Simulation summary

HSE gives lithium hydroxide (LiOH) (P4/nmm) a calculated minimum direct band gap of 5.97 eV.
r2SCAN+U predicts that LiFeMo2O8 (C2/m) has a ΔH$_{f}$ of -1.95 eV per atom.
HSE gives BiInO3 (Pnma) a net magnetic moment μ of 0.00 Bohr magnetons per atom.
r²SCAN gives silica (SiO$_{2}$) (I-42d) a calculated bandgap energy of 6.54 eV. When SiO2 (phase not stated) is measured, the band gap is 9.0 eV (300 K).
r²SCAN gives TiNbSi (Pnma) a ρ$_{calc}$ of 5.91 g/cm^3, an energy relative to competing phases of 23 meV/atom, an E$_{coh}$ of 5.96 eV per atom and a Fermi-level density of states of 0.67 per eV per atom.
r²SCAN gives O$_{3}$OsRb (P6$_{3}$/mmc) a ρ$_{calc}$ of 7.74 g/cm^3 and an E$_{coh}$ of 4.91 eV per atom.
r2SCAN, on the structure from r2SCANh predicts that In$_{5}$RbS$_{8}$ (C2/m) has a high-frequency dielectric constant calculated with r2SCAN of 6.14.
PBE0 gives CrFe$_{2}$LiO$_{4}$ (C2) a ρ$_{calc}$ of 5.24 g/cm^3.
r²SCAN predicts that CsF$_{6}$RbZr (F-43m) has a net magnetic moment μ of 0.00 Bohr magnetons per atom.
HSE gives lutetium oxychloride (LuOCl) (R-3m) a calculated minimum direct band gap of 6.43 eV, a ρ$_{calc}$ of 6.22 g/cm^3 and an energy relative to competing phases of -82 meV/atom.
HSE gives Li$_{3}$O$_{9}$Ti$_{4}$ (C2/m) a calculated bandgap energy of 0.00 eV.
r²SCAN predicts that BBe$_{4}$Co$_{3}$Ni$_{2}$ (P4/mmm) has a bulk elastic modulus of 229 GPa.
HSE predicts that antifluorite Rb2Te (Fm-3m) has a calculated bandgap energy of 2.66 eV. As measured, Rb2Te (phase not stated) has a band gap of 3.3 eV.
r²SCAN gives elpasolite F$_{6}$GaNaRb$_{2}$ a ρ$_{calc}$ of 4.26 g/cm^3, an energy relative to competing phases of -57 meV/atom and an E$_{coh}$ of 4.16 eV per atom.
r2SCAN+U+rVV10 predicts that F$_{23}$Mn$_{12}$ (P1) has a size of the bipolar splitting of 0.00 eV.
GGA-PBE predicts that AlKS$_{2}$ (I-4m2) has a calculated minimum direct band gap of 2.85 eV.
r²SCAN predicts that C$_{2}$Ni$_{4}$U (P2$_{1}$/c) has a maximum local moment m$_{max}$ of 1.11 μ_B, a μ$_{0M}$ of 0.19 T, a modulus of the electron spin polarization P(E$_{F}$) of 20 % and a ferromagnetic stabilization energy relative to the lowest competing magnetic order of 4 meV per magnetic atom.
GGA-PBE predicts that DyRh2Si (Cmcm) (remark: 4f levels left out) has a calculated bandgap energy of 0.00 eV.
r²SCAN predicts that CoGeP (F-43m) has a ρ$_{calc}$ of 6.56 g/cm^3, an energy relative to competing phases of 265 meV/atom, an E$_{coh}$ of 4.07 eV per atom and a Fermi-level density of states of 0.38 per eV per atom.
r2SCAN+U predicts that Co$_{2}$F$_{6}$Rb (Imma) has a volume per atom of 15.0 Å³ per atom.
r²SCAN predicts that LiMgAlAs2 (P3m1) has a ρ$_{calc}$ of 3.35 g/cm^3 and an E$_{coh}$ of 3.21 eV per atom.
HSE predicts that La$_{2}$MgS$_{4}$ (Pnma) has a volume per atom of 28.3 Å³ per atom.
r²SCAN gives Bi$_{2}$Eu (Cmcm) a ΔH$_{f}$ of -0.73 eV per atom.
r²SCAN predicts that L12 MnPd3 (Pm-3m) has a ρ$_{calc}$ of 10.46 g/cm^3, an energy relative to competing phases of 0 meV/atom, an E$_{coh}$ of 4.24 eV per atom and a Fermi-level density of states of 0.80 per eV per atom.